Computed values

crystal  case  functional  remark  ⁷³Ge isotropic HF parameter a [MHz]  uniaxial part (A∥ − A_iso)/2 of the Ge-73 hyperfine tensor [MHz]
Ge (germanium)  In_Ge–S_Ge pair, at the measured lattice, charge 0, spin 1/2, about C3v symmetry, nucleus: Ge with 4 Ge at 2.45 to 2.46 Å, 9.8 Å from the atom with the most spin, mean of 3 alike  DD-PBE0 on HSE06 geometries  the cell is far too small for this state; sensitive to the k-mesh; rough, as it's sensitive to the k-mesh; the isotropic part lacks core polarization  -7.95  -0.11